pair of bare Mo(110) and, as its reference, amorphous SiO2 with 4.1 OH/nm², initial uptake of Mo(CO)6 after the inhibitor butanal (100 Pa; a full layer wherever it stays), precursor at 10 Pa | transition-state theory on rev-vdW-DF2//r2SCAN+rVV10 (no better than guessing on published processes) (remark: this method missed its lab check on sticking probabilities; first steps on ideal surfaces, not a film's selectivity; one patch of a glass that a learned potential made; the slab has a lower form; this approach missed its lab check on selectivity; uptake on Mo(110) may be too low) | orders of magnitude by which uptake on Mo(110) is faster than on SiO2 at 150 °C -40.0 | orders of magnitude by which uptake on Mo(110) is faster than on SiO2 at 250 °C -33.0 | orders of magnitude by which uptake on Mo(110) is faster than on SiO2 at 350 °C -28.2